First-principles data

We ran GGA-PBE on a neutral Al-on-Ga antisite (Al$_{\mathrm{Ga}}$) (site 1 of 2) in trigonal Ga$_2$AlP$_3$ (space group P3m1) (simulation box of 54 atoms) and found that its average nearest-neighbor outward relaxation at the defect site is -0.005 angstrom and its maximum host-atom displacement Δr$_{max}$ is 0.005 angstrom.
We ran GGA-PBE on a neutral N monovacancy (V$_{\mathrm{N}}$) (next to 3 Si) in hexagonal Ge$_3$Si$_3$N$_8$ (space group P-6) (simulation box of 28 atoms) and found that its average nearest-neighbor outward relaxation at the defect site is -0.070 angstrom and its maximum host-atom displacement Δr$_{max}$ is 0.074 angstrom.
We ran GGA-PBE on a neutral Hf vacancy (site 2 of 2) in Hf3ZrO8 (space group Amm2) (24-atom cell) and found that its average nearest-neighbor outward relaxation at the defect site is 0.261 angstrom and its maximum host-atom displacement Δr$_{max}$ is 0.283 angstrom.
We ran GGA-PBEsol on a neutral Mo-on-Ge antisite (Mo$_{\mathrm{Ge}}$) (next to 3 Ge, 3 Mo, 2 Si and 2 W) in monoclinic W$_2$MoGe$_2$Si$_4$ (space group Cm) (simulation box of 27 atoms) and found that its average nearest-neighbor outward relaxation at the defect site is -0.006 angstrom and its maximum host-atom displacement Δr$_{max}$ is 0.071 angstrom.
When a neutral B vacancy (3-fold site) in Ru2B3 (space group P63/mmc) (40-atom cell) is calculated with GGA-PBE, the average nearest-neighbor outward relaxation at the defect site is -0.073 angstrom and the maximum host-atom displacement Δr$_{max}$ is 0.074 angstrom.
When a neutral As monovacancy (V$_{\mathrm{As}}$) (site 2 of 3) in trigonal Al$_2$AsSb (space group P3m1) (simulation box of 48 atoms) is calculated with GGA-PBEsol, the average nearest-neighbor outward relaxation at the defect site is -0.417 angstrom and the maximum host-atom displacement Δr$_{max}$ is 1.118 angstrom.
We ran r²SCAN on a neutral Hf-on-Ti antisite (Hf$_{\mathrm{Ti}}$) in orthorhombic hafnium titanate (space group P2$_1$2$_1$2) (simulation box of 24 atoms) and found that its average nearest-neighbor outward relaxation at the defect site is 0.075 angstrom and its maximum host-atom displacement Δr$_{max}$ is 0.120 angstrom.
When a neutral Si monovacancy (V$_{\mathrm{Si}}$) in cubic SrPtSi (space group P2$_1$3) (simulation box of 24 atoms) is calculated with GGA-PBE, the average nearest-neighbor outward relaxation at the defect site is 0.007 angstrom and the maximum host-atom displacement Δr$_{max}$ is 0.191 angstrom.
When a neutral Cd-on-Zn antisite (Cd$_{\mathrm{Zn}}$) (site 1 of 2) in monoclinic Mg$_2$CdZn$_2$O$_5$ (space group Cm) (simulation box of 30 atoms) is calculated with r²SCAN, the average nearest-neighbor outward relaxation at the defect site is 0.179 angstrom and the maximum host-atom displacement Δr$_{max}$ is 0.188 angstrom.
We ran GGA-PBE on a neutral As monovacancy (V$_{\mathrm{As}}$) in tetragonal SrNi$_2$As$_2$ (space group I4/mmm) (simulation box of 25 atoms) and found that its average nearest-neighbor outward relaxation at the defect site is 0.551 angstrom and its maximum host-atom displacement Δr$_{max}$ is 0.556 angstrom.
We ran GGA-PBEsol on a neutral Al monovacancy (V$_{\mathrm{Al}}$) in cubic Ga$_3$AlN$_4$ (space group P-43m) (simulation box of 32 atoms) and found that its average nearest-neighbor outward relaxation at the defect site is 0.225 angstrom and its maximum host-atom displacement Δr$_{max}$ is 0.225 angstrom.
We ran GGA-PBEsol on a neutral F monovacancy (V$_{\mathrm{F}}$) in cubic caesium hexafluoroplatinate(IV) (space group Fm-3m) (simulation box of 36 atoms) and found that its average nearest-neighbor outward relaxation at the defect site is -0.127 angstrom and its maximum host-atom displacement Δr$_{max}$ is 0.159 angstrom.
When a neutral O monovacancy (V$_{\mathrm{O}}$) (next to 6 Mg) in rhombohedral Mg$_3$Zn$_2$O$_5$ (space group R-3m) (simulation box of 40 atoms) is calculated with GGA-PBEsol, the average nearest-neighbor outward relaxation at the defect site is 0.016 angstrom and the maximum host-atom displacement Δr$_{max}$ is 0.018 angstrom.
We ran GGA-PBEsol on a neutral Ti monovacancy (V$_{\mathrm{Ti}}$) (site 3 of 3) in orthorhombic TaTi$_3$Si$_4$ (space group Pmmm) (simulation box of 32 atoms) and found that its average nearest-neighbor outward relaxation at the defect site is -0.073 angstrom and its maximum host-atom displacement Δr$_{max}$ is 0.118 angstrom.
We ran GGA-PBEsol on a neutral Au-on-Li antisite (Au$_{\mathrm{Li}}$) (next to 3 As, 4 Au, 3 Ga and 4 Li) in rhombohedral Li$_4$Au$_2$GaAs (space group R3m) (simulation box of 32 atoms) and found that its average nearest-neighbor outward relaxation at the defect site is 0.019 angstrom and its maximum host-atom displacement Δr$_{max}$ is 0.278 angstrom.
We ran r²SCAN on a neutral Si monovacancy (V$_{\mathrm{Si}}$) (next to 4 Ir, 2 Si and 3 Ti) in orthorhombic TiIrSi$_2$ (space group Pmc2$_1$) (simulation box of 32 atoms) and found that its average nearest-neighbor outward relaxation at the defect site is -0.066 angstrom and its maximum host-atom displacement Δr$_{max}$ is 0.406 angstrom.
When a neutral B monovacancy (V$_{\mathrm{B}}$) in hexagonal BaInBO$_3$F$_2$ (space group P-62c) (simulation box of 48 atoms) is calculated with GGA-PBEsol, the average nearest-neighbor outward relaxation at the defect site is 0.072 angstrom and the maximum host-atom displacement Δr$_{max}$ is 0.409 angstrom.
We ran GGA-PBE on a neutral Pd-on-Mn antisite (Pd$_{\mathrm{Mn}}$) in cubic MnFePd$_6$ (space group Fm-3m) (simulation box of 32 atoms) and found that its average nearest-neighbor outward relaxation at the defect site is 0.019 angstrom and its maximum host-atom displacement Δr$_{max}$ is 0.019 angstrom.
We ran r²SCAN on a neutral Zr vacancy (site 1 of 2) in ZrTiN2 (space group Cmmm) (32-atom cell) and found that its average nearest-neighbor outward relaxation at the defect site is 0.060 angstrom and its maximum host-atom displacement Δr$_{max}$ is 0.145 angstrom.
We ran r²SCAN on a neutral N monovacancy (V$_{\mathrm{N}}$) (next to 3 Al and 1 Ga) in rhombohedral GaAlN$_2$ (space group R3m) (simulation box of 28 atoms) and found that its average nearest-neighbor outward relaxation at the defect site is -0.016 angstrom and its maximum host-atom displacement Δr$_{max}$ is 0.051 angstrom.
When a neutral K monovacancy (V$_{\mathrm{K}}$) in rhombohedral KRbSn$_2$O$_3$ (space group R-3m) (simulation box of 28 atoms) is calculated with GGA-PBE, the average nearest-neighbor outward relaxation at the defect site is 0.180 angstrom and the maximum host-atom displacement Δr$_{max}$ is 0.180 angstrom.
We ran GGA-PBE on a neutral Sc monovacancy (V$_{\mathrm{Sc}}$) in B1 scandium(III) nitride (simulation box of 32 atoms) and found that its average nearest-neighbor outward relaxation at the defect site is 0.128 angstrom and its maximum host-atom displacement Δr$_{max}$ is 0.128 angstrom.
When a neutral N monovacancy (V$_{\mathrm{N}}$) (next to 3 Hf and 3 Zr) in trigonal HfZr$_2$N$_3$ (space group P-3m1) (simulation box of 24 atoms) is calculated with GGA-PBEsol, the average nearest-neighbor outward relaxation at the defect site is 0.037 angstrom and the maximum host-atom displacement Δr$_{max}$ is 0.038 angstrom.
We ran GGA-PBEsol on a neutral O monovacancy (v$_{\mathrm{O}}$) (site 2 of 3) in orthorhombic NbV$_3$O$_8$ (space group Cmmm) (simulation box of 24 atoms) and found that its average nearest-neighbor outward relaxation at the defect site is 0.296 angstrom and its maximum host-atom displacement Δr$_{max}$ is 0.422 angstrom.